| Compound | Space group | System | Functional | Remark | Result |
|---|---|---|---|---|---|
| Cl4 Cs2 O2 U1 | C2/m, #12 | neutral uranium vacancy, 36-atom cell, from the pure elements | DFT-PBEsol | - | E$_f$ 14.0 eV |
| Hf2 Se8 Sn1 Zr1 | P3m1, #156 | sulfur at the selenium position (site 2 of 8), 1 in 24 | PET-MAD-S 1.6 (machine-learned potential) | doubtful: it includes the strain energy of another functional's geometry | substitution energy E$_{sub}$ -0.4 eV |
| Bi1 Cu2 Pd9 | P4/mmm, #123 | platinum at the palladium position (site 2 of 4), 1 in 18 | SevenNet-0 (machine-learned potential) | - | substitution energy E$_{sub}$ -0.2 eV |
| (1 0 0)-oriented La2 Mg1 Y1 surface | I$\bar{4}$m2, #119 | 12.3 Å film | LDA+SOC | - | average DOS within approximately ±0.2 eV of the Fermi level 1.532 states/eV per atom |
| Hg1 Mg1 Se2 | Pna2$_1$, #33 | lithium at the magnesium position, 1 in 8 | DFT-r2SCAN | - | computed largest spacing between adjacent energy levels near the Fermi level 1.314 eV; computed energy gap between occupied and unoccupied states 0.000 eV |
| (1 1 0)-oriented Cr1 Fe1 Nb1 Ta1 surface | P4mm, #99 | 6.5 Å film | HISS | - | net magnetization 0.7 μB per atom |
| Pb3Zn2S5 | Cm | neutral S-on-Pb antisite (site 3 of 3), 30-atom cell | HLE16 | - | computed largest spacing between adjacent energy levels near the Fermi level 1.511 eV; computed energy gap between occupied and unoccupied states 1.511 eV |
| Al4 Ir3 Ni1 Y2 | P$\bar{4}$m2, #115 | neutral nickel on the yttrium site, 30-atom cell, from the pure elements | DFT (LDA) | doubtful: it includes the strain energy of another functional's geometry | E$_f$ 4.2 eV |
| Fe1 Pt2 | - | (10$\bar{1}$0)-cut slab, about 13 Å thick, with Mn for the outermost Fe | DFT-PBEsol | - | computed band gap E$_g$ 0.0 eV |
| Al1 H1 O5 S1 | C2/c, #15 | - | DFT-HSE06 | - | computed largest spacing between adjacent energy levels near the Fermi level 8.132 eV; computed energy gap between occupied and unoccupied states 8.132 eV |
| (0 0 1)-oriented N1 Ta1 V2 surface | C2/m, #12 | 11.3 Å film | DFT-PBEsol | doubtful | max. atomic spin moment m$_s$ 0.879 μ_B |
| (0 1 0)-oriented Cr1 V11 surface | Cmmm, #65 | 6.3 Å film | SOGGA | - | workfunction 4.9 eV |
| Ga1 V2 | - | (110)-cut slab, about 11 Å thick, with Al for the outermost Ga | DFT-PBEsol | - | net magnetization 0.3 μB per atom |
| (11$\bar{2}$0)-oriented Ga3 N2 P1 surface | P3m1, #156 | 6.8 Å film | DFT (LDA) | - | valence band maximum below the vacuum level 5.4 eV |
| (10$\bar{1}$0)-oriented In1 Ni2 Y1 surface | P6$_3$/mmc, #194 | 7.5 Å film | DFT-r2SCAN | - | nearest-neighbor distance averaged over all atoms 2.527 Å; extent of the slab's atomic coordinates along the surface normal 5.732 Å; shortest interatomic contact 2.308 Å |
| Bi1 O3 Sr1 | - | (11$\bar{2}$0)-cut slab, about 12 Å thick (on the ordered crystal's own axes), with S for the outermost O | HISS | - | valence band maximum below the vacuum level 7.1 eV |